Simulation summary

Q: What does DFT-PBE give for C11b Hf2Cu?
A: The average DOS within approximately ±0.4 eV of the Fermi level is 0.599 states/eV per atom.

Q: What does DFT-PBE give for the (11-20) surface of PdPtF6 (space group R-3) (13.2 Å film)?
A: The EA is 7.91 eV.

Q: What does DFT (LDA) give for sodium yttrium sulfide (NaYS2) (space group No. 166)?
A: The direction-averaged hole mass m_h (harmonic mean) is 0.525 m_0.

Q: What does DFT-PBE give for a neutral In-on-P antisite defect in In4PSb3 (space group No. 25) (32-atom host supercell, chemical potentials taken from the elemental phases)?
A: The E_form is 1.33 eV.

Q: What does DFT-PBEsol give for a neutral vacant Mo site in Ba2ZnMoO6 (space group No. 225) (40-atom host supercell, chemical potentials taken from the elemental phases)?
A: The E_form is 15.60 eV.

Task: estimate the BLYP result for Ga2CO (space group No. 156).
Answer: average DOS within approximately ±0.2 eV of the Fermi level 0.131 states/eV per atom

Task: estimate the EAM (force field) result for TiMoAl4 (space group No. 10) (remark: doubtful: it relaxed to a cell whose proportions differ from the given one's by over 8%).
Answer: lowest q = 0 optical phonon frequency ν_opt (minus sign if imaginary) 51.62 1/cm

Q: What does GLLB-SC give for a 2D form of boron nitride (BN) (space group No. 187) (4L)?
A: The direction-averaged hole mass m_h (harmonic mean) is 1.245 m_0.

Q: What does DFT-PBE give for a Sn2GeSeTe2(010) slab (space group No. 11) (8.7 Å thick film)?
A: The surface energy per unit area is 0.17 J/m2.

Task: estimate the DFT-PBEsol result for a Sr substitutional on Ca in CaPd5 (space group No. 191) (+1.6% biaxial strain in the (0001) plane, 1/6 doping).
Answer: energy of substitution -0.09 eV

Task: estimate the PET-OMAD-S (machine-learned potential) result for Pt4SiGe (space group No. 65) (remark: doubtful).
Answer: E_mix (ref. Pt2Si and Pt2Ge, both I4/mmm) 9.459 meV/atom

Task: estimate the DFT-PBE result for a Bi substitutional on Mo (next to 6 S) in molybdenum sulfide selenide (MoSeS) (space group No. 164) (1-in-12 replacement).
Answer: calculated energy gap between occupied and unoccupied states 0.000 eV